an O vacancy with added H near the interface of orthorhombic Hf0.5Zr0.5O2(100) on amorphous SiO2 (0.3 Å into the orthorhombic Hf0.5Zr0.5O2 from interface 2) was studied in TASK (remark: one site in one model; the passivant doesn't stay bonded at the defect; a nearby site is lower; a lower state of another sort isn't counted; includes a wider rearrangement of the stack; its depth differs with its charge; the same calculation in HSE06 missed its lab check), where its (+3/+1) charge transition level above the VBM of orthorhombic Hf0.5Zr0.5O2 equals 2.20 eV. Within TASK, an O vacancy with added F near the interface of orthorhombic Hf0.5Zr0.5O2(100) on amorphous Al2O3 (0.0 Å into the amorphous Al2O3 from interface 1) (remark: one site in one model; the same calculation in HSE06 missed its lab check) is found to have a (+1/-1) charge transition level above the VBM of orthorhombic Hf0.5Zr0.5O2 of 4.94 eV.